DFT results

1. Ti2Ni2PdPtAl2 (P-4m2): r2SCAN meta-GGA λ_dip (reflectance) 650 nm, reflectance at the dip 42 %
2. SrRu4P12 (Im-3): r2SCAN meta-GGA λ_dip (reflectance) 720 nm, reflectance at the dip 31 %
3. Sc₄InSnC₂ (P6̄m2): r2SCAN meta-GGA λ_dip (reflectance) 400 nm, reflectance at the dip 37 %
4. Ti₂Ta₆W (P3̄m1): r2SCAN meta-GGA λ_dip (reflectance) 520 nm, reflectance at the dip 42 %